Mg6CuSi (space group #38) | r²SCAN | spectral position of the reflectivity minimum 530 nm | reflectance at the local minimum of the reflection spectrum 69 %
CaLaGa (space group #194) | r²SCAN | spectral position of the reflectivity minimum 720 nm | reflectance at the local minimum of the reflection spectrum 53 %
Y2H2S (space group #164) | r²SCAN | spectral position of the reflectivity minimum 510 nm | reflectance at the local minimum of the reflection spectrum 38 %
In2SnSe4 (space group #12) | r2SCAN+rVV10 | spectral position of the reflectivity minimum 700 nm | reflectance at the local minimum of the reflection spectrum 33 %
Li3Rh2Zn (space group Fddd) | r²SCAN | spectral position of the reflectivity minimum 690 nm | reflectance at the local minimum of the reflection spectrum 55 %
Sr2Ag3Al5 (space group #72) | r²SCAN | spectral position of the reflectivity minimum 420 nm | reflectance at the local minimum of the reflection spectrum 44 %
Sr3Ag4Al4 (space group I-43m) | r²SCAN | spectral position of the reflectivity minimum 400 nm | reflectance at the local minimum of the reflection spectrum 47 %
La4Zn2Ga (space group #166) | r²SCAN | spectral position of the reflectivity minimum 550 nm | reflectance at the local minimum of the reflection spectrum 57 %
Cr2RhB2 (space group #71) | r²SCAN | spectral position of the reflectivity minimum 630 nm | reflectance at the local minimum of the reflection spectrum 53 %
Y2Al3Ge2 (space group #12) | r²SCAN | spectral position of the reflectivity minimum 740 nm | reflectance at the local minimum of the reflection spectrum 56 %
Ta4Rh5In (space group P4/mmm) | r²SCAN | spectral position of the reflectivity minimum 720 nm | reflectance at the local minimum of the reflection spectrum 52 %
CaNiAl3 (space group #107) | r²SCAN | spectral position of the reflectivity minimum 540 nm | reflectance at the local minimum of the reflection spectrum 49 %
YRh2Ge (space group #139) | r²SCAN | spectral position of the reflectivity minimum 480 nm | reflectance at the local minimum of the reflection spectrum 47 %
SrCa2YS4 (space group #10) | r²SCAN | spectral position of the reflectivity minimum 680 nm | reflectance at the local minimum of the reflection spectrum 2 %
Ag3Au5 (space group Cmmm) | r²SCAN | spectral position of the reflectivity minimum 460 nm | reflectance at the local minimum of the reflection spectrum 37 %
CaCuGa (space group #62) | r²SCAN | spectral position of the reflectivity minimum 610 nm | reflectance at the local minimum of the reflection spectrum 56 %